First-principles data

bridgmanite (MgO3Si)
functional: HSE06@PBE
calculated largest spacing between adjacent energy levels near the Fermi level: 7.832 eV
calculated E_LUMO − E_HOMO: 7.832 eV
lab value: MgO3Si (enstatite, Pbca): band gap = 8.8 eV (300 K, normal-incidence specular reflectance)

InGaAlP3 [Imm2], neutral In vacancy, 30-atom cell, from the pure elements
functional: PET-OMat-S+D3(BJ) (machine-learned potential)
defect formation energy: 3.79 eV

Na2PtO2 [Immm], neutral Na vacancy, under -1.2% of biaxial strain in the (001) plane, 35-atom cell, from the pure elements
functional: MACE-MPA-0 (machine-learned potential)
defect formation energy: 1.38 eV

AgCsF3 perovskite, oxygen atom occupying a fluorine lattice site (5-fold site), O doping level: 8.33%
functional: PBE
unit-cell edge length a: 6.363 Å
lattice parameter c: 9.397 Å
⟨dNN⟩ at the dopant site: 2.036 Å
relative change in volume per atom: 0.703 %